Computed values

Q: What does DFT-PBEsol give for the (110) surface of IrRhAl2 (P4/mmm) (8.4 Å film)?
A: The WF is 5.0 eV.

Task: estimate the HSE03 result for the neutral Se vacancy (site 4 of 6) in a sheet of BiSb₃Se₆ (cell size N_atoms = 20) (remark: doubtful: the step to a band edge, which was taken from another method's bands, may not hold here).
Answer: WF 4.9 eV

Task: estimate the vdW-DF-C09 result for a sheet of YCl (R3̄m) (1L).
Answer: WF 4.7 eV

Q: What does DFT (LDA) give for a (010) film of Ta2O5 (about 13 Å thick, with Se for the outermost O)?
A: The WF is 4.6 eV.